DFT results

crystal & case & theory & remark & solute segregation energy to the lowest-energy site from a substitutional site in bulk Rh (negative if bound) [eV] \\
\hline
W at the Σ7 symmetric tilt GB with (321) boundary plane and [$\bar{1}$11] rotation axis in fcc Rh & one solute per 0.81 nm² of boundary area & r²SCAN & this method missed its lab check & -0.01 \\